DFT results

BiSbTe5 (Cm), uniaxial strain ∥ [010]: -3%, transverse dimensions constant by r2SCAN+D3(BJ) => avg. NN distance rNN 2.917 Å, minimum distance from Sb to its nearest neighbors 2.851 Å, first-shell Sb bond distance (max.) 3.438 Å
Ba2Ga3Si (P6/mmm), under biaxial strain of -3% in the (11-20) plane, other dimensions fixed by r2SCAN meta-GGA => avg. NN distance rNN 2.781 Å, minimum distance from Ba to its nearest neighbors 3.464 Å, first-shell Ba bond distance (max.) 3.534 Å